Task: estimate the MACE-MPA-0 (machine-learned potential) result for In2Sc4LuY3N10 in C2.
Answer: transverse speed of sound in a polycrystal 4.405 km/s and elastic Debye temperature 618.0 K

Task: estimate the SevenNet-0 (machine-learned potential) result for Sn2Zr4Hf2Ge in Amm2.
Answer: transverse speed of sound in a polycrystal 1.526 km/s and elastic Debye temperature 183.4 K